DFT results

1. amorphous Si2N2O, reaction Si-O + HCl → Si-Cl + H-O of one molecule with one Si-O bond, at one 1.63 Å bond picked for a low transition state and for a low product, with the attacked Si bonded to 3 O and 1 N, and the leaving O to 2 Si at an angle of 120° to the bond: PBE0-D3(BJ) on r²SCAN+rVV10 geometries (remark: a learned potential made the glass) calculated gap of the cell at Γ (before the molecule comes) 5.91 eV, calculated gap of the cell at Γ (with the molecule beside it, before it reacts) 5.94 eV
2. ZrO2 in the amorphous state, reaction Zr-O + NH3 → Zr-NH2 + H-O of one molecule with one Zr-O bond, at a typical 2.02 Å bond making Zr–O–Zr angles of 107° and 145°, target Zr bonded to 7 O, leaving O to 3 Zr: PBE0-D3(BJ) on r²SCAN+rVV10 geometries (remark: a learned potential made the glass; the attacked bond doesn't fully break) calculated gap of the cell at Γ (at the transition state) 5.72 eV, calculated gap of the cell at Γ (in the product) 5.62 eV
3. hydrogenated amorphous silicon carbide (SiC:H) with 42% H (modelled as Si40C44H60), reaction Si-Si + HCl → Si-Cl + H-Si of one molecule with one Si-Si bond, at one 2.49 Å bond picked for a low product, with the attacked Si bonded to 1 H, 2 C and 1 Si, and the leaving Si to 3 C and 1 Si at angles of 98°, 107° and 135° to the bond: PBE0-D3(BJ) on r²SCAN+rVV10 geometries (remark: the glass is a bond-switching model; the highest of 3 saddles) calculated gap of the cell at Γ (at the transition state) 2.84 eV
4. amorphous GeS2, reaction S-S + HF → S-F + H-S of one molecule with one S-S bond, at one 2.05 Å bond picked as typical, with the attacked S bonded to 1 S and 1 Ge, and the leaving S to 2 S at an angle of 107° to the bond: r²SCAN+rVV10 (remark: a learned potential made the glass; the highest of 2 saddles; a higher saddle may lie on the way) calculated gap of the cell at Γ (at the transition state) 1.94 eV
5. Hf2Si2O5N2 in the amorphous state, reaction Hf-N + H2O → Hf-OH + H-N of one molecule with one Hf-N bond, single representative bond, d(Hf–N) = 2.12 Å, attacked Hf bonded to 3 O + 2 N, leaving N to 1 Si + 2 Hf at 99° and 135° from the bond: PBE0-D3(BJ) on r²SCAN+rVV10 geometries (remark: a learned potential made the glass; the attacked bond doesn't fully break) calculated gap of the cell at Γ (at the transition state) 4.98 eV, calculated gap of the cell at Γ (in the product) 4.97 eV
6. amorphous SiOCN with 11% H (modelled as Si40O40N18C10H14), reaction Si-O + H2O → Si-OH + H-O of one molecule with one Si-O bond, at one 1.62 Å bond picked as typical, with the attacked Si bonded to 3 O and 1 N, and the leaving O to 2 Si at an angle of 120° to the bond: PBE0-D3(BJ) on r²SCAN+rVV10 geometries (remark: the glass is a bond-switching model; the attacked bond doesn't fully break) calculated gap of the cell at Γ (at the transition state) 6.60 eV, calculated gap of the cell at Γ (in the product) 6.62 eV
7. organosilicate glass (SiCOH) with two methyl groups to three Si (modelled as Si27C18O45H54), reaction Si-O + NH3 → Si-NH2 + H-O of one molecule with one Si-O bond, at one 1.61 Å bond picked as typical, with the attacked Si bonded to 4 O, and the leaving O to 2 Si at an angle of 139° to the bond: PBE0-D3(BJ) on r²SCAN+rVV10 geometries (remark: the glass is a bond-switching model) calculated gap of the cell at Γ (before the molecule comes) 7.91 eV, calculated gap of the cell at Γ (with the molecule beside it, before it reacts) 6.43 eV, calculated gap of the cell at Γ (at the transition state) 7.25 eV, calculated gap of the cell at Γ (in the product) 7.54 eV
8. P2O5-SiO2 glass with an atomic ratio Si:P of 8:1 (model composition Si32P4O74), reaction Si-O + NH3 → Si-NH2 + H-O of one molecule with one Si-O bond, one bond chosen as representative, 1.61 Å long, coordination 4 O at the attacked Si and 2 Si at the leaving O, angle at that O 156°: PBE0-D3(BJ) on r²SCAN+rVV10 geometries (remark: the glass is a bond-switching model) calculated gap of the cell at Γ (before the molecule comes) 7.85 eV, calculated gap of the cell at Γ (with the molecule beside it, before it reacts) 6.55 eV